With PW91, we obtain for cubic LiPd2Sb (Fm-3m) a density of electronic states g(E) within roughly 0.2 eV on either side of the Fermi level of 0.419 states/eV per atom and an avg. Fermi velocity vF of 7.748 10⁵ m/s.

With PBEsol, we obtain for MnTe (P63/mmc) (+1.2% biaxial strain in the (0001) plane) (remark: doubtful) a density of electronic states g(E) within roughly 0.2 eV on either side of the Fermi level of 0.152 states/eV per atom.

With r2SCAN+rVV10, we obtain for rock-salt LaTe (Fm-3m) (+1.5% biaxial strain in the (110) plane, other dimensions held) a density of electronic states g(E) within roughly 0.2 eV on either side of the Fermi level of 0.709 states/eV per atom and an avg. Fermi velocity vF of 6.369 10⁵ m/s.

With PBEsol, we obtain for rhombohedral La2Ag4ZnPb (R-3m) a density of electronic states g(E) within roughly 0.2 eV on either side of the Fermi level of 0.409 states/eV per atom.

Calculations on HfNb4N5 (I4/mmm) (at 3 GPa) with rVV10 yield a density of electronic states g(E) within roughly 0.2 eV on either side of the Fermi level of 0.373 states/eV per atom.

With r2SCAN, we obtain for Co2NiSn (F-43m) a density of electronic states g(E) within roughly 0.2 eV on either side of the Fermi level of 1.325 states/eV per atom, an avg. Fermi velocity vF of 2.121 10⁵ m/s, a spin polarization near EF of -74.51 % and a highest spin moment of any atom of 1.837 Bohr magnetons.

Calculations on orthorhombic Fe2CoPd (Cmmm) (+1% isotropic strain within the (010) plane) with PBEsol yield a density of electronic states g(E) within roughly 0.2 eV on either side of the Fermi level of 0.735 states/eV per atom, a spin polarization near EF of -54.55 %, a highest spin moment of any atom of 2.800 Bohr magnetons and a ⟨σ∥⟩ (tension positive) of 0.744 GPa.

With r2SCAN+D3(BJ), we obtain for NaGaSeTe (P63mc) a density of electronic states g(E) within roughly 0.2 eV on either side of the Fermi level of 0.948 states/eV per atom.

With PBEsol, we obtain for monoclinic Au3CuSn4 (P2/m) a density of electronic states g(E) within roughly 0.2 eV on either side of the Fermi level of 0.333 states/eV per atom.

Calculations on tetragonal Bi2TiAlO6 (P4/mmm) (under an applied pressure of 6 GPa) with PBEsol yield a density of electronic states g(E) within roughly 0.2 eV on either side of the Fermi level of 0.271 states/eV per atom.

Calculations on cubic GaN (gallium nitride) (Fm-3m) (with the lattice vectors of ScN) with LDA+SOC (remark: doubtful) yield a density of electronic states g(E) within roughly 0.2 eV on either side of the Fermi level of 0.122 states/eV per atom.

Calculations on orthorhombic CuScZr2 (Pmm2) (under an applied pressure of 6 GPa) with PBE yield a density of electronic states g(E) within roughly 0.2 eV on either side of the Fermi level of 1.302 states/eV per atom.

Calculations on cubic BaLaTi2O6 (Fm-3m) (applied [001]–[110] shear of +3.38%) with r2SCAN yield a density of electronic states g(E) within roughly 0.2 eV on either side of the Fermi level of 0.270 states/eV per atom, a strain-induced change in total energy of 4.639 meV atom⁻¹ and a stress in shear of 3.535 GPa.

Calculations on rutile platinum dioxide with vdW-DF-cx yield a density of electronic states g(E) within roughly 0.2 eV on either side of the Fermi level of 0.547 states/eV per atom.

With r2SCAN, we obtain for hexagonal HfB2 (hafnium diboride) (P6/mmm) (with the lattice vectors of NbB2) a density of electronic states g(E) within roughly 0.2 eV on either side of the Fermi level of 0.088 states/eV per atom.

With PBE+D3(BJ), we obtain for Au2AgIn2 (P3m1) (+3% biaxial strain in the (0001) plane) (remark: doubtful) a density of electronic states g(E) within roughly 0.2 eV on either side of the Fermi level of 0.368 states/eV per atom.